Within DFT-HSE06, As₅CuMgSiSn₂ (P1) is found to have a calculated least direct gap of 0.84 eV and a calculated band gap with spin-orbit coupling of 0.77 eV.
Within DFT-HSE06, Gd₈O₃₂RuTa₇ (C2) is found to have a calculated band gap of 2.7 eV.
Within DFT-r2SCAN, the neutral V_Ni defect in AlHf₂Ni₂Sb (I-42d) is found to have a change of the net moment by a vacancy of 0.00 μB.
Within DFT-r2SCAN, Ge₂Ir₅KSc (P4/mmm) is found to have a net magnetic moment of 0.0 μB/atom.
V5Te4 (C2/m) was studied in r2SCAN+rVV10, where its largest atomic moment equals 2.21 μB, its magnetisation equals 0.00 T and its size of the spin polarisation at Fermi level equals 0.00 %.
Within DFT-HSE06, In₁₅O₂₄Sb (R3) is found to have a calculated band gap of 1.5 eV.
Within DFT-r2SCAN, CuSb₂Tm₆ (P-62m) (remark: 4f levels left out) is found to have a calculated band gap of 0.0 eV.
Within DFT-r2SCAN, Ga₂IrZr (Cmcm) is found to have a density of 10.57 g/cm³, a cohesive energy of 5.39 eV/atom and a states at Fermi level of 0.373 per eV per atom.